Calculated properties

With rev-vdW-DF2, we obtain for the reaction Mo(N(CH3)2)* → Mo* + N(CH3)2* on Mo/N-terminated β-Mo2N(001) a d(Mo–N) at the transition state for the bond being cleaved of 2.93 Å, a magnitude of the TS imaginary frequency with the slab atoms held fixed of 72 1/cm, a Q$_{ads}$^TS (Bader, net) of -0.43 e and a ΔZPE‡ (forward) of -0.08 eV.